DFT results

Within Boltzmann equation in r2SCAN, with Au's mass set to 107.9, GaInAu2O4 (P-3m1) (temperature: 300, mass of: Au, mass: 107.9) is found to have a κl,avg (300 K, BTE, r2SCAN, mass of one element modified) of 14.10 W/m-K, a phonon thermal conductivity κph in the highest-κ direction at 300 K, from the Boltzmann equation with r2SCAN and a modified mass for one element of 21.47 W/m-K, a lowest directional κL at 300 K (r2SCAN, phonon BTE, mass of one element altered) of 10.42 W/m-K, a ratio of κph along the most conductive direction to that along the least conductive at 300 K with one element assigned a different mass (Boltzmann transport, r²SCAN meta-GGA) of 2.06, an isotopically pure average lattice thermal conductivity at 300 K (r2SCAN, BTE, one element's mass changed) of 14.15 W/m-K and a mean phonon Γ/ω at 300 K (r2SCAN BTE, atomic mass of one species altered) of 2.03 %.

Within Boltzmann equation in r2SCAN, with Ca's mass set to 207.2, Ti2CaO5 (Pmmn) (temperature: 300, mass of: Ca, mass: 207.2) is found to have a κl,avg (300 K, BTE, r2SCAN, mass of one element modified) of 4.47 W/m-K, a phonon thermal conductivity κph in the highest-κ direction at 300 K, from the Boltzmann equation with r2SCAN and a modified mass for one element of 6.23 W/m-K, a lowest directional κL at 300 K (r2SCAN, phonon BTE, mass of one element altered) of 3.53 W/m-K, a ratio of κph along the most conductive direction to that along the least conductive at 300 K with one element assigned a different mass (Boltzmann transport, r²SCAN meta-GGA) of 1.77, an isotopically pure average lattice thermal conductivity at 300 K (r2SCAN, BTE, one element's mass changed) of 4.51 W/m-K and a mean phonon Γ/ω at 300 K (r2SCAN BTE, atomic mass of one species altered) of 2.43 %.

Within Boltzmann equation in r2SCAN, with O's mass set to 64, Pd2CsO3 (R-3m) (temperature: 300, grain: 20, mass of: O, mass: 64.0) is found to have a κl,avg (300 K, BTE, r2SCAN, mass of one element modified) of 4.52 W/m-K, a phonon thermal conductivity κph in the highest-κ direction at 300 K, from the Boltzmann equation with r2SCAN and a modified mass for one element of 5.88 W/m-K, a lowest directional κL at 300 K (r2SCAN, phonon BTE, mass of one element altered) of 1.79 W/m-K, a ratio of κph along the most conductive direction to that along the least conductive at 300 K with one element assigned a different mass (Boltzmann transport, r²SCAN meta-GGA) of 3.28, an isotopically pure average lattice thermal conductivity at 300 K (r2SCAN, BTE, one element's mass changed) of 4.66 W/m-K and a mean phonon Γ/ω at 300 K (r2SCAN BTE, atomic mass of one species altered) of 1.09 %.

Within Boltzmann equation in r2SCAN, with In's mass set to 27, chalcopyrite LiInTe2 (I-42d) (temperature: 300, mass of: In, mass: 27.0) is found to have a κl,avg (300 K, BTE, r2SCAN, mass of one element modified) of 4.99 W/m-K, a phonon thermal conductivity κph in the highest-κ direction at 300 K, from the Boltzmann equation with r2SCAN and a modified mass for one element of 6.08 W/m-K, a lowest directional κL at 300 K (r2SCAN, phonon BTE, mass of one element altered) of 4.44 W/m-K, a ratio of κph along the most conductive direction to that along the least conductive at 300 K with one element assigned a different mass (Boltzmann transport, r²SCAN meta-GGA) of 1.37, an isotopically pure average lattice thermal conductivity at 300 K (r2SCAN, BTE, one element's mass changed) of 5.13 W/m-K and a mean phonon Γ/ω at 300 K (r2SCAN BTE, atomic mass of one species altered) of 1.25 %.

Within Boltzmann equation in r2SCAN, with S's mass set to 88.9, YHS (P-6m2) (temperature: 300, mass of: S, mass: 88.9) is found to have a κl,avg (300 K, BTE, r2SCAN, mass of one element modified) of 28.24 W/m-K, a phonon thermal conductivity κph in the highest-κ direction at 300 K, from the Boltzmann equation with r2SCAN and a modified mass for one element of 28.81 W/m-K, a lowest directional κL at 300 K (r2SCAN, phonon BTE, mass of one element altered) of 27.96 W/m-K, a ratio of κph along the most conductive direction to that along the least conductive at 300 K with one element assigned a different mass (Boltzmann transport, r²SCAN meta-GGA) of 1.03, an isotopically pure average lattice thermal conductivity at 300 K (r2SCAN, BTE, one element's mass changed) of 31.39 W/m-K and a mean phonon Γ/ω at 300 K (r2SCAN BTE, atomic mass of one species altered) of 0.20 %.

Within Boltzmann equation in r2SCAN, with Zn's mass set to 121.8, ordoñezite (zinc antimonate) (temperature: 300, mass of: Zn, mass: 121.8) is found to have a κl,avg (300 K, BTE, r2SCAN, mass of one element modified) of 14.73 W/m-K, a phonon thermal conductivity κph in the highest-κ direction at 300 K, from the Boltzmann equation with r2SCAN and a modified mass for one element of 15.34 W/m-K, a lowest directional κL at 300 K (r2SCAN, phonon BTE, mass of one element altered) of 14.42 W/m-K, a ratio of κph along the most conductive direction to that along the least conductive at 300 K with one element assigned a different mass (Boltzmann transport, r²SCAN meta-GGA) of 1.06, an isotopically pure average lattice thermal conductivity at 300 K (r2SCAN, BTE, one element's mass changed) of 15.32 W/m-K and a mean phonon Γ/ω at 300 K (r2SCAN BTE, atomic mass of one species altered) of 0.93 %.

chalcopyrite MgSiP2 (I-42d) (temperature: 300, mass of: Mg, mass: 112.4) was studied in Boltzmann equation in r2SCAN, with Mg's mass set to 112.4, where its κl,avg (300 K, BTE, r2SCAN, mass of one element modified) equals 14.35 W/m-K, its phonon thermal conductivity κph in the highest-κ direction at 300 K, from the Boltzmann equation with r2SCAN and a modified mass for one element equals 15.21 W/m-K, its lowest directional κL at 300 K (r2SCAN, phonon BTE, mass of one element altered) equals 12.61 W/m-K, its ratio of κph along the most conductive direction to that along the least conductive at 300 K with one element assigned a different mass (Boltzmann transport, r²SCAN meta-GGA) equals 1.21, its isotopically pure average lattice thermal conductivity at 300 K (r2SCAN, BTE, one element's mass changed) equals 15.81 W/m-K and its mean phonon Γ/ω at 300 K (r2SCAN BTE, atomic mass of one species altered) equals 0.63 %.

MnBa2S3 (Pnma) (temperature: 300, mass of: S, mass: 127.6) was studied in Boltzmann equation in r2SCAN+rVV10, with S's mass set to 127.6 (remark: without scattering by spins), where its κl,avg (300 K, BTE, r2SCAN, mass of one element modified) equals 1.99 W/m-K, its phonon thermal conductivity κph in the highest-κ direction at 300 K, from the Boltzmann equation with r2SCAN and a modified mass for one element equals 2.89 W/m-K, its lowest directional κL at 300 K (r2SCAN, phonon BTE, mass of one element altered) equals 1.46 W/m-K, its ratio of κph along the most conductive direction to that along the least conductive at 300 K with one element assigned a different mass (Boltzmann transport, r²SCAN meta-GGA) equals 1.98, its isotopically pure average lattice thermal conductivity at 300 K (r2SCAN, BTE, one element's mass changed) equals 2.01 W/m-K and its κL along a at 300 K (BTE, r2SCAN, one element's mass modified) equals 1.62 W/m-K.

Within Boltzmann equation in r2SCAN, with Te's mass set to 32, Y2SiTe (R-3m) (temperature: 300, mass of: Te, mass: 32.0) (remark: without scattering by electrons; metallic, and in good metals electrons carry most of the heat; the lattice part leaves out scattering by electrons, so may be too high) is found to have a κl,avg (300 K, BTE, r2SCAN, mass of one element modified) of 13.83 W/m-K, a phonon thermal conductivity κph in the highest-κ direction at 300 K, from the Boltzmann equation with r2SCAN and a modified mass for one element of 15.12 W/m-K, a lowest directional κL at 300 K (r2SCAN, phonon BTE, mass of one element altered) of 11.26 W/m-K, a ratio of κph along the most conductive direction to that along the least conductive at 300 K with one element assigned a different mass (Boltzmann transport, r²SCAN meta-GGA) of 1.34, an isotopically pure average lattice thermal conductivity at 300 K (r2SCAN, BTE, one element's mass changed) of 13.95 W/m-K and a κL along a at 300 K (BTE, r2SCAN, one element's mass modified) of 15.12 W/m-K.

La2TeS2 (P-3m1) (temperature: 300, mass of: Te, mass: 32.0) was studied in Boltzmann equation in r2SCAN, with Te's mass set to 32, where its κl,avg (300 K, BTE, r2SCAN, mass of one element modified) equals 4.42 W/m-K, its phonon thermal conductivity κph in the highest-κ direction at 300 K, from the Boltzmann equation with r2SCAN and a modified mass for one element equals 4.74 W/m-K, its lowest directional κL at 300 K (r2SCAN, phonon BTE, mass of one element altered) equals 3.79 W/m-K, its ratio of κph along the most conductive direction to that along the least conductive at 300 K with one element assigned a different mass (Boltzmann transport, r²SCAN meta-GGA) equals 1.25, its isotopically pure average lattice thermal conductivity at 300 K (r2SCAN, BTE, one element's mass changed) equals 4.44 W/m-K and its mean phonon Γ/ω at 300 K (r2SCAN BTE, atomic mass of one species altered) equals 1.68 %.

chalcopyrite magnesium silicon arsenide (I-42d) (temperature: 300, mass of: Mg, mass: 112.4) was studied in Boltzmann equation in r2SCAN+rVV10, with Mg's mass set to 112.4, where its κl,avg (300 K, BTE, r2SCAN, mass of one element modified) equals 10.04 W/m-K, its phonon thermal conductivity κph in the highest-κ direction at 300 K, from the Boltzmann equation with r2SCAN and a modified mass for one element equals 10.42 W/m-K, its lowest directional κL at 300 K (r2SCAN, phonon BTE, mass of one element altered) equals 9.28 W/m-K, its ratio of κph along the most conductive direction to that along the least conductive at 300 K with one element assigned a different mass (Boltzmann transport, r²SCAN meta-GGA) equals 1.12, its isotopically pure average lattice thermal conductivity at 300 K (r2SCAN, BTE, one element's mass changed) equals 10.49 W/m-K and its mean phonon Γ/ω at 300 K (r2SCAN BTE, atomic mass of one species altered) equals 0.72 %.

Pr3GaTe2 (C2/m) (temperature: 300, mass of: Ga, mass: 200.0) was studied in Boltzmann equation in r2SCAN+rVV10, with Ga's mass set to 200 (remark: without scattering by electrons; metallic, and in good metals electrons carry most of the heat; the lattice part leaves out scattering by electrons, so may be too high), where its κl,avg (300 K, BTE, r2SCAN, mass of one element modified) equals 8.98 W/m-K, its phonon thermal conductivity κph in the highest-κ direction at 300 K, from the Boltzmann equation with r2SCAN and a modified mass for one element equals 10.47 W/m-K, its lowest directional κL at 300 K (r2SCAN, phonon BTE, mass of one element altered) equals 7.77 W/m-K, its ratio of κph along the most conductive direction to that along the least conductive at 300 K with one element assigned a different mass (Boltzmann transport, r²SCAN meta-GGA) equals 1.35, its isotopically pure average lattice thermal conductivity at 300 K (r2SCAN, BTE, one element's mass changed) equals 9.24 W/m-K and its κL along a at 300 K (BTE, r2SCAN, one element's mass modified) equals 10.03 W/m-K.

Within Boltzmann equation in r2SCAN, with Sn's mass set to 72.6, SnPb3O8 (Immm) (temperature: 300, mass of: Sn, mass: 72.6) (remark: without scattering by electrons) is found to have a κl,avg (300 K, BTE, r2SCAN, mass of one element modified) of 12.61 W/m-K, a phonon thermal conductivity κph in the highest-κ direction at 300 K, from the Boltzmann equation with r2SCAN and a modified mass for one element of 14.36 W/m-K, a lowest directional κL at 300 K (r2SCAN, phonon BTE, mass of one element altered) of 10.76 W/m-K, a ratio of κph along the most conductive direction to that along the least conductive at 300 K with one element assigned a different mass (Boltzmann transport, r²SCAN meta-GGA) of 1.33, an isotopically pure average lattice thermal conductivity at 300 K (r2SCAN, BTE, one element's mass changed) of 12.65 W/m-K and a κL along a at 300 K (BTE, r2SCAN, one element's mass modified) of 14.36 W/m-K.

Within Boltzmann equation in r2SCAN+rVV10, with S's mass set to 127.6, Cs2Cu2ZrS4 (C222) (temperature: 300, mass of: S, mass: 127.6) is found to have a κl,avg (300 K, BTE, r2SCAN, mass of one element modified) of 1.10 W/m-K, a phonon thermal conductivity κph in the highest-κ direction at 300 K, from the Boltzmann equation with r2SCAN and a modified mass for one element of 1.28 W/m-K, a lowest directional κL at 300 K (r2SCAN, phonon BTE, mass of one element altered) of 0.77 W/m-K, a ratio of κph along the most conductive direction to that along the least conductive at 300 K with one element assigned a different mass (Boltzmann transport, r²SCAN meta-GGA) of 1.66, an isotopically pure average lattice thermal conductivity at 300 K (r2SCAN, BTE, one element's mass changed) of 1.11 W/m-K and a mean phonon Γ/ω at 300 K (r2SCAN BTE, atomic mass of one species altered) of 3.23 %.

Within Boltzmann equation in r2SCAN, with O's mass set to 157, V8O (P42/mnm) (temperature: 300, mass of: O, mass: 157.0) (remark: without scattering by electrons; metallic, and in good metals electrons carry most of the heat; the lattice part leaves out scattering by electrons, so may be too high) is found to have a κl,avg (300 K, BTE, r2SCAN, mass of one element modified) of 18.43 W/m-K, a phonon thermal conductivity κph in the highest-κ direction at 300 K, from the Boltzmann equation with r2SCAN and a modified mass for one element of 27.23 W/m-K, a lowest directional κL at 300 K (r2SCAN, phonon BTE, mass of one element altered) of 14.03 W/m-K, a ratio of κph along the most conductive direction to that along the least conductive at 300 K with one element assigned a different mass (Boltzmann transport, r²SCAN meta-GGA) of 1.94, an isotopically pure average lattice thermal conductivity at 300 K (r2SCAN, BTE, one element's mass changed) of 18.46 W/m-K and a κL along a at 300 K (BTE, r2SCAN, one element's mass modified) of 14.03 W/m-K.

Within Boltzmann equation in r2SCAN, with Sn's mass set to 28, SnMgAsP (I2_12_12_1) (temperature: 300, mass of: Sn, mass: 28.0) is found to have a κl,avg (300 K, BTE, r2SCAN, mass of one element modified) of 18.19 W/m-K, a phonon thermal conductivity κph in the highest-κ direction at 300 K, from the Boltzmann equation with r2SCAN and a modified mass for one element of 19.42 W/m-K, a lowest directional κL at 300 K (r2SCAN, phonon BTE, mass of one element altered) of 16.90 W/m-K, a ratio of κph along the most conductive direction to that along the least conductive at 300 K with one element assigned a different mass (Boltzmann transport, r²SCAN meta-GGA) of 1.15, an isotopically pure average lattice thermal conductivity at 300 K (r2SCAN, BTE, one element's mass changed) of 18.44 W/m-K and a mean phonon Γ/ω at 300 K (r2SCAN BTE, atomic mass of one species altered) of 0.65 %.